Computed values

At the r²SCAN+SOC level, a neutral Te-on-Cd antisite in In2CdSeTe3 (space group P1) (35-atom simulation cell, with respect to the elemental phases) (remark: doubtful: it includes the strain energy of another functional's geometry) shows an energy of formation of 2.41 eV.
At the r²SCAN level, a neutral Li-on-Ge antisite in Li2CoGeS4 (space group Pc) (32-atom cell, from the pure elements) shows an energy of formation of 1.98 eV.
According to r²SCAN, a neutral Sb interstitial in SnAuSb (space group P3m1) (27-atom simulation cell, with respect to the elemental phases) (remark: doubtful) has an energy of formation of 0.77 eV.
According to r²SCAN, a neutral P vacancy (site 2 of 5) in TaNb5AsP5 (space group P1) (48-atom cell, from the pure elements) has an energy of formation of 4.38 eV.
At the PET-OMat-S (machine-learned potential) level, a neutral S vacancy (site 9 of 10) in Nb2ZrHf2S10 (space group P3m1) (45-atom simulation cell, with respect to the elemental phases) (remark: doubtful: it includes the strain energy of another functional's geometry) shows an energy of formation of 1.60 eV.
According to SevenNet-l3i5 (machine-learned potential), a neutral F vacancy in PbBaF6 (space group R-3m) (24-atom simulation cell, with respect to the elemental phases) has an energy of formation of 2.38 eV.
According to GGA-PBEsol, a neutral Mo-on-Co antisite (next to 10 Co and 2 Mo) in Co8Mo (space group I4/mmm) (Co-rich limit, 27-atom supercell) has an energy of formation of 0.20 eV.
At the PBEsol+D3 level, a neutral Cd vacancy (site 3 of 3) in Hg3Cd3SeTe5 (space group P1) (24-atom simulation cell, with respect to the elemental phases) shows an energy of formation of 1.85 eV.
At the r²SCAN+D3(BJ) level, a neutral Sb-on-Hf antisite in HfSbSe4 (space group C2/m) (36-atom simulation cell, with respect to the elemental phases) shows an energy of formation of 4.11 eV.
At the GGA-PBEsol level, a neutral Ru vacancy (site 2 of 2) in Sc5Ru4Ga (space group P4/mmm) (40-atom cell, from the pure elements) shows an energy of formation of 1.14 eV.
At the r²SCAN level, a neutral Nb-on-W antisite in Al12W2NbTi (space group Pmmm) (32-atom simulation cell, with respect to the elemental phases) shows an energy of formation of -1.36 eV.
According to PET-OMat-S (machine-learned potential), a neutral Ga interstitial in Ga3CoLa3Ge2 (space group P31m) (27-atom simulation cell, with respect to the elemental phases) has an energy of formation of 0.56 eV.